DFT results

| Formula | Space group | Case | Method | Remark | Result |
|---|---|---|---|---|---|
| Zn2VSe2S2 | C2 | 1 + 1 superlattice | optPBE-vdW | - | reflectance at 589 nm 31.15 %; refractive index at 589 nm 3.423; extinction coefficient at 589 nm 0.570; refractive index at 193 nm 2.154; extinction coefficient at 193 nm 1.365 |
| MgYCuAs2 | P3m1 | - | MS-B86bl | - | volume 20.9 Å³ per atom |
| Fe2Co2Al3Si | P4mm | 2:2 superlattice | LDA | - | density of states within about 0.4 eV of the Fermi level 0.671 states/eV per atom; spin polarisation near the Fermi level -9.01 %; largest spin moment on one atom 0.215 μB |
| ZrTiO4 (zirconium titanate) | Pmma | 2:2 superlattice | PBEsol | - | volume 11.6 Å³ per atom |
| NbS2 (niobium(IV) sulfide) | R-3m | - | LDA | - | density of states within about 0.4 eV of the Fermi level 0.531 states/eV per atom |
| MoWCr10 | Pmma | 2:2 superlattice | SevenNet-0 (machine-learned potential) | - | volume 12.4 Å³ per atom |
| K2BrCl | P4/mmm | 1:1 superlattice | r2SCAN | - | mean electronic relative permittivity 2.344; long-wavelength refractive index (mean over directions) 1.531; birefringence (extraordinary less ordinary index) -0.002 |
| Zn2SnGeAs4 | I-4 | 1:1 superlattice | r2SCAN | doubtful: a label or description may not fit the structure that was computed | mean electron mass 0.03 electron masses |
| Bi2Se2ICl | P3m1 | 2:2 superlattice | r2SCAN+D3(BJ) | - | volume 32.2 Å³ per atom |
| Cd2ZnHgS4 | Pc | 2 + 2 superlattice | mBJ | - | mean electron mass 0.23 electron masses |
| NbMoWAl | P4/mmm | 2:2 superlattice | LDA | - | density of states within about 0.4 eV of the Fermi level 0.839 states/eV per atom |
| Ti6TlInN2 | P4/mmm | 2:2 superlattice | r2SCAN | - | energy of formation -0.93 eV per atom |